First-principles data

At the CHGNet 0.3.0 (machine-learned potential) level, B1 AlN (-1.5% biaxial strain in the (110) plane) shows a lowest optical phonon at the zone centre (negative if imaginary) of 317.7 cm⁻¹.
According to r²SCAN, AuCu3-type ThSn3 [Pm-3m] has a lowest optical phonon at the zone centre (negative if imaginary) of 71.10 cm⁻¹.
According to PET-OMat-S (machine-learned potential), an atomically thin sheet of WTeSe (+1.5% biaxial strain in its plane) has a lowest optical phonon at the zone centre (negative if imaginary) of 75.45 cm⁻¹.
At the PET-OMat-S (machine-learned potential) level, a sheet of WMoS2Se2 (+2.25% biaxial strain in its plane) shows a lowest optical phonon at the zone centre (negative if imaginary) of 109.0 cm⁻¹.
At the LDA level, hexagonal ordered W0.5Mo0.5Se2 [P-6m2, #187] (+2.4% biaxial strain in the (0001) plane) shows a lowest optical phonon at the zone centre (negative if imaginary) of 25.85 cm⁻¹.
At the PBEsol level, trigonal CdHgZnTe3 [P3m1, #156] shows a lowest optical phonon at the zone centre (negative if imaginary) of 22.09 cm⁻¹.
At the PET-OMat-S (machine-learned potential) level, RhCo2Ag [P3m1] shows a lowest optical phonon at the zone centre (negative if imaginary) of 59.88 cm⁻¹.
At the PBE level, trigonal ordered Si0.5Ge0.5 [P-3m1, #164] shows a lowest optical phonon at the zone centre (negative if imaginary) of 74.77 cm⁻¹.
At the RPBE level, rhombohedral ordered Sn0.25Si0.75 [R3m, #160] (+3% uniaxial strain along [0001], other dimensions held) shows a lowest optical phonon at the zone centre (negative if imaginary) of 87.04 cm⁻¹.
At the MACE-MPA-0 (machine-learned potential) level, monoclinic Sn2SO5 [C2/m, #12] shows a lowest optical phonon at the zone centre (negative if imaginary) of 22.38 cm⁻¹.
At the PBEsol level, wurtzite GaN [P63mc] (-1.5% uniaxial strain along [0001], other dimensions held) shows a lowest optical phonon at the zone centre (negative if imaginary) of 135.9 cm⁻¹, a mean electronic relative permittivity of 5.768, a long-wavelength refractive index (mean over directions) of 2.402 and a birefringence (extraordinary less ordinary index) of 0.024. As measured, unstrained GaN (wurtzite, P63mc) has an electronic permittivity of 5.4 and a refractive index of 2.4 (at 555 nm, 300 K).
According to PET-OMAD-S (machine-learned potential), hexagonal Ti2GaSi [P63/mmc, #194] has a lowest optical phonon at the zone centre (negative if imaginary) of 86.74 cm⁻¹.
According to r²SCAN, tetragonal SrAg2Si2 [I4/mmm, #139] (+3% biaxial strain in the (001) plane) has a lowest optical phonon at the zone centre (negative if imaginary) of 69.24 cm⁻¹.
At the r2SCAN+D3(BJ) level, LuYAl2O6 [Imm2] shows a lowest optical phonon at the zone centre (negative if imaginary) of 83.02 cm⁻¹, a mean electronic relative permittivity of 3.918 and a long-wavelength refractive index (mean over directions) of 1.979.
According to PBEsol, chalcopyrite ZnSnSb2 has a lowest optical phonon at the zone centre (negative if imaginary) of 42.80 cm⁻¹.
At the SevenNet-0 (machine-learned potential) level, tetragonal MgGaAlSe4 [I-4, #82] shows a lowest optical phonon at the zone centre (negative if imaginary) of 77.24 cm⁻¹.
At the PET-MAD-S 1.6 (machine-learned potential) level, monoclinic Sn2WO5 [C2/m, #12] shows a lowest optical phonon at the zone centre (negative if imaginary) of 50.39 cm⁻¹.
At the PET-OMat-S (machine-learned potential) level, monoclinic FeMn2Ni [P2/m, #10] shows a lowest optical phonon at the zone centre (negative if imaginary) of 107.8 cm⁻¹.
At the PET-OMat-S (machine-learned potential) level, monoclinic GaAl3Sb2As2 [Pm, #6] (-1% uniaxial strain along [010]) shows a lowest optical phonon at the zone centre (negative if imaginary) of 51.70 cm⁻¹.
According to PBEsol, tetragonal NbP [I41md, #109] (-0.75% biaxial strain in the (100) plane) has a lowest optical phonon at the zone centre (negative if imaginary) of 186.3 cm⁻¹.
At the SevenNet-l3i5 (machine-learned potential) level, hexagonal Ag2Cu3Al3 [P-6m2, #187] shows a lowest optical phonon at the zone centre (negative if imaginary) of -110.4 cm⁻¹.
According to PET-OMat-S (machine-learned potential), hexagonal Sr2CuS3 [P-6, #174] has a lowest optical phonon at the zone centre (negative if imaginary) of -38.84 cm⁻¹.
At the PBEsol level, tetragonal In2CH2 [I-4m2, #119] (on the lattice of Y2CH2) shows a lowest optical phonon at the zone centre (negative if imaginary) of -661.0 cm⁻¹.
At the PBE level, C15 ScAl2 [Fd-3m, #227] shows a lowest optical phonon at the zone centre (negative if imaginary) of 158.7 cm⁻¹.